Calculations on gaseous CuCp(NMe3) (name: (cyclopentadienyl)(trimethylamine)copper) with PBE0-D3(BJ)//ωB97X-D3(BJ) (remark: not checked against measurements; the double hybrid and the other functionals disagree) yield a vertical ionization energy of 6.59 eV. Calculations on polar orthorhombic ZrO$_2$ (space group 29) with a cation-site Ce fraction of 12.5% ((001) growth plane, 0% biaxial strain, disorder represented by a single quasi-random Zr$_{28}$Ce$_4$O$_{64}$ supercell) with DFT-r2SCAN (remark: not checked against measurements) yield a mean static dielectric constant at fixed strain of 28.8, a static relative permittivity ε$_r$ along the film normal at constant strain of 32.5, a mean optical dielectric constant of 5.29, a static dielectric constant for E ∥ a (long axis), clamped cell of 23.9, a κ along b (static, fixed strain) of 30.1 and a static k value along the polar c axis at fixed strain of 32.5.